With r2SCAN, we obtain for Al on Ga's site next to Si on Ga's site in beta-Ga2O3 (space group C2/m) (charge +1, at a 6-fold site of Ga and a 4-fold site of Ga, Cs symmetry, local vibrational mode: the 4th highest of 4, mostly of atoms other than the defect's Si and Al) (remark: may lie within the host's longitudinal optical band) a share of the mode's kinetic energy (on an O 1.66 Å from the defect's Si) of 0.36, a share of the mode's kinetic energy (on an O 1.65 Å from the defect's Si, the highest in share of 3 such) of 0.18, a share of the mode's kinetic energy (on an O 1.65 Å from the defect's Si, the 2nd highest in share of 3 such) of 0.18 and a share of the mode's kinetic energy (on an O 1.65 Å from the defect's Si, the 3rd highest in share of 3 such) of 0.17. Calculations on the step from cyclo[CH₂CH₂CHCHCH₂CHCHCH]* and O* (initial state) to cyclo[CH₂CHCHCH₂CHCHCHCH]* and OH* (final state) on the Rh(100) facet with rev-vdW-DF2 (remark: not checked against measurements) yield a reaction energy (each species adsorbed separately) of -0.64 eV. With r2SCAN with a full core hole, we obtain for an O atom (neighbours Ga at 1.84 Å (which has 4 O), Zn at 2.02 Å (4 O), In at 2.11 Å (5 O); 3.22 Å from the defect) at an O vacancy (charge +2; the missing O was bonded to 4 Zn; nearest metals Zn at 2.3 Å, Zn at 2.4 Å, Zn at 2.4 Å, Zn at 3.3 Å and Zn at 3.4 Å) in am-InGaZnO₄ (smeared by 1 eV, energy axis anchored to the peak position measured for ZnO) (remark: such values missed their lab check; a learned potential made the glass) an onset of the O K-edge absorption (where the cross-section reaches 0.25 Mb) of 531.67 eV, a centroid of the O K-edge absorption (over 528 to 548 eV) of 538.74 eV, a peak energy of the O K-edge absorption (1st of 3 peaks) of 533.9 eV, a peak energy of the O K-edge absorption (2nd of 3 peaks) of 539.4 eV and a peak energy of the O K-edge absorption (3rd of 3 peaks) of 544.1 eV. With BEEF-vdW on rev-vdW-DF2 geometries, we obtain for an ordered monolayer of the alkyne C14H26 (R-C≡CH → RCC* + ½ H2, R = dodecyl) on adsorbate-free RuAl(110) (2-molecule cell, 5.32 molecules/nm²) (remark: this kind of calculation missed its lab check; r2SCAN+rVV10's magnetism here may be an artefact; such changes were mostly too negative) a change in work function on coating of -1.14 eV. Calculations on the gas-phase dissociative electron attachment e⁻ + TiH(vinyl)3 → TiH(vinyl)2⁻ (rearranged) + C2H3 with CCSD(T)//ωB97X-D3(BJ) (remark: not checked against measurements; a large triples correction) yield a thermochemical threshold energy at 0 K of 2.48 eV. Calculations on amorphous GeS₂ with one added Na atom (charge state +1, EF at midgap, averaged over the lowest-energy site of each cell) with PBEsol on r2SCAN geometries (remark: not checked against measurements; a learned potential made the glass; the guest binds to a flaw of the glass in some cells; the glass settled further in some cells) yield a solution energy (against bulk Na) of -1.77 eV and a solution energy (against a free Na atom) of -2.92 eV. With r2SCAN on HSE06 geometries, we obtain for the Ga_Al–Ga_Al pair in α-alumina (charge +1, spin 1/2, about C1 symmetry, nucleus: O with 3 Al at 1.85 to 2.01 Å and 1 Ga at 1.89 Å, 2.89 Å from the atom with the most spin) a quadrupole coupling eQVzz/h of ¹⁷O of -2.97 MHz and a net spin on the atom (in its Voronoi cell) of 0.026 electrons. With r2SCAN+rVV10, we obtain for SiMe3Cl adsorbed on bare β-Si3N4(10-10) (coverage 0.76 per nm², reacted: split into SiC3H9 (on N) and Cl (on Si), 1 Si-Cl bond opened) (remark: not checked against measurements; other products may be lower) a reactive adsorption energy from the gas (negative if exothermic) of -3.87 eV. With optB88-vdW//rev-vdW-DF2, we obtain for the reaction Al(C2H5)3(g) + NiCp(NO)(g) → NiAl(s) + 5 C2H4(g) + CO(g) + 1/2 N2(g) (remark: this method missed its lab check, putting depositions too far uphill) an electronic reaction energy of 0.34 eV, a reaction free energy with each gas at 1 bar (200 °C) of -3.12 eV, a reaction free energy with each gas at 1 bar (300 °C) of -3.78 eV and a reaction free energy with each gas at 1 bar (400 °C) of -4.42 eV. With transition-state theory with Eckart tunneling on PW6B95-D3(BJ)//ωB97X-D3(BJ), we obtain for the gas-phase abstraction pathway from MoOCl₃ + SiCl₃ to MoOCl₂ + SiCl₄ (remark: not checked against measurements; overstated, as the saddle lies below the reactants) a log10 of the rate constant in cm³ molecule⁻¹ s⁻¹ (100 °C, high-pressure limit) of -9.9, a log10 of the rate constant in cm³ molecule⁻¹ s⁻¹ (200 °C, high-pressure limit) of -10.9, a log10 of the rate constant in cm³ molecule⁻¹ s⁻¹ (300 °C, high-pressure limit) of -11.8 and a log10 of the rate constant in cm³ molecule⁻¹ s⁻¹ (400 °C, high-pressure limit) of -12.4. With transition-state theory on HSE06-D3(BJ)//r2SCAN+rVV10, we obtain for the ligand transfer F* + SiHCl(CH3)2 → Cl* + SiHF(CH3)2, which hands Cl to a top Y atom (originally bonded to 3 O and 3 F) on fluorinated Y₂O₃(111) surface of the bixbyite phase at a F coverage of 3.1 nm⁻² (surface unit cell of 1.94 nm²) (remark: r2SCAN+rVV10 missed its lab check on barriers) a log10 of the rate of crossing the barrier in s⁻¹ (from the gas at 1 Torr, per free site, 150 °C) of -3.1, a log10 of the rate of crossing the barrier in s⁻¹ (from the gas at 1 Torr, per free site, 250 °C) of -2.4 and a log10 of the rate of crossing the barrier in s⁻¹ (from the gas at 1 Torr, per free site, 350 °C) of -1.9. Calculations on the band of the bend of OH bonded to Si (one mode per cell) at the reacting site before the step O-HfCl(OH)2* + H2O → O-Hf(OH)3* + HCl (earlier: HfCl4 binds at O-H and loses Cl as HCl, then H2O replaces the grafted group's Cl with OH, releasing HCl (twice)) on low-cristobalite SiO₂(101) (single-silanol coverage: 4.9 nm⁻²) (1.6 nm² supercell) with PBEsol (remark: not checked against measurements; rough, from few k-points) yield an infrared intensity (per cell, summed over both in-plane directions) of 37 km/mol. With HISS, we obtain for V_Ga near the interface of SiO₂ on the polar faces of Al₀.₂₅Ga₀.₇₅N (5.8 Å into the Al0.25Ga0.75N from interface 1, the metal face, (0001), of Al0.25Ga0.75N against SiO2, at a site bonded to 4 N, Fermi level at the VBM of Al0.25Ga0.75N, against α-Ga) (remark: one site in one model; not converged with the cell's size; an unsure charge correction; a hybrid's energy for a metal is a doubtful reference; not checked against measurements) a formation energy (charge -2) of 11.26 eV and a formation energy (charge -3) of 13.89 eV. With HISS, we obtain for the point defect Ga_P in GaP (gallium phosphide) (total magnetization (μB): 2 for q = 0, 1 for q = -1) (remark: the spin is unsure; the carrier changes its orbital on the way; from an extrapolated curve; such barriers missed their lab check, and real ones can be far lower) a classical capture barrier from the configuration-coordinate curves (electron capture at charge 0) of 0.82 eV and a classical capture barrier from the configuration-coordinate curves (hole capture at charge -1) of 0.57 eV. With r2SCAN, we obtain for the point defect Mg_Zr in ZrN (zirconium nitride) (space group No. 225) (chemical potentials bounded by the elemental phases or spontaneous vacancy formation, competing compounds not considered) (remark: not checked against measurements) a solution energy (Zr-rich, Mg from bulk Mg) of 0.77 eV and a solution energy (N-rich, Mg from bulk Mg) of -1.44 eV. With G0W0@ωB97X-D3(BJ)//ωB97X-D3(BJ), we obtain for gaseous PtOF (name: fluorooxoplatinum) (remark: not checked against measurements; a ground state's spin is unsure) a binding energy of occupied level 13 (counted from the highest, with levels of like energy grouped) of 31.5 eV and a binding energy of occupied level 14 (counted from the highest, with levels of like energy grouped) of 35.2 eV. With PBEsol ΔSCF on r2SCAN geometries, we obtain for the B_C–Sc_Si pair in 4H-silicon carbide (4H polytype, charge 0, on the C site with 4 Si at 1.88 to 1.90 Å and the Si site with 4 C at 1.88 to 1.89 Å, atom: B with 3 Si at 1.91 to 1.96 Å and 1 Sc at 2.22 Å, part of the defect) (remark: such values missed their lab check, which had only other elements; less sure, as charge may have moved towards the hole) a core-level B 1s binding-energy shift (relative to B on Si's site at charge -1) of -1.38 eV. With r2SCAN-D4//ωB97X-D3(BJ), we obtain for the gas-phase ligand exchange Co(acac)2 + SiH(CH3)3 → CoH(acac) + Si(CH3)3(OC(CH3)(CHC(CH3)(O))) (acac: acetylacetonate) (remark: not checked against measurements; the saddle lies below the separated products) an activation enthalpy at 298 K (from separated reactants, quartet path) of 83.8 kJ/mol. Calculations on one excess Pt atom in TiC (titanium carbide) (space group No. 225) (occupying a C site after displacing its C atom) with r2SCAN yield a Bader charge of Pt of -0.86 e, a magnetic moment of Pt of 0 μB, a relaxation volume of 23.4 Å³, a shortest Pt-C distance of 2.06 Å and a shortest Pt-Ti distance of 2.39 Å. Calculations on Ni₃Si (trinickel silicide) (space group No. 221) (L1₂ structure, shear on (111) along [11-2], all other stresses relaxed) with RPBE (remark: the same calculation in r2SCAN missed its lab check; in r2SCAN an instability sets in before the peak) yield an ideal shear strength (first peak of the true stress) of 7.33 GPa. With LAK on r2SCAN geometries, we obtain for an O atom (bonded to 1 Ga and 2 Zn at 1.80 to 1.94 Å) (the lower in coupling of 2 such) in a-GaZnO (Ga:Zn = 1:1) (no defects, quench #7) (remark: such values missed their lab check; a learned potential made the glass) a quadrupole coupling C_Q of ¹⁷O of 3.42 MHz. Calculations on a cluster of 6 Sn atoms on adsorbate-free Ge(100) in the p(2×2) buckled-dimer reconstruction (best structure from the search, no reaction with the substrate) with PBEsol (remark: the same calculation in r2SCAN+rVV10 missed its lab check; a larger cell may hold a lower, longer shape; rests on an intact structure that is metastable against reacting with the surface; the flat form isn't level) yield a binding energy per atom against isolated adatoms (positive if bound) of 0.37 eV, an energy to detach one atom as an isolated adatom of 0.41 eV, an energy to split into adsorbed clusters of 4 and 2 atoms of -0.09 eV and an energy to split into adsorbed clusters of 3 and 3 atoms of -0.09 eV. Calculations on Mg on Sn's site in rutile SnO2 (space group P42/mnm) (charge -1, 1 unpaired electron, no free-carrier scattering, 1e20 defects/cm³, 300 K, relaxation-time approximation) with HSE06 (partly with r2SCAN force constants) + T-matrix and Boltzmann transport (remark: the same calculation in r2SCAN missed its lab check on dopants that give free carriers; the defect's scattering is probably a little low; leaves out scattering by the defect's spin or reorientation; the change in the bonds probably reaches beyond the atoms calculated) yield a phonon frequency (below which 50% of the heat is carried) of 2.5 THz and a phonon mean free path (below which 50% of the heat is carried) of 73 nm. With PBEsol, we obtain for Ti single adatom on one-layer WS₂, 3% biaxial stretch (remark: the same calculation in r2SCAN+rVV10 missed its lab check on metal adatoms; a closer site of lower spin may have been missed) an adsorption energy from the free atom (negative if bound) of -2.667 eV.